Calculated properties

r2SCAN+D3(BJ) run on Na3Cl2Br(110) in I4/mmm, 8.6 Å slab finished: electron affinity = 1.27 eV
PBE0@PBE run on Ga2TeSe in R3m, sheet, 1 layer (remark: doubtful) finished: electron affinity = 3.17 eV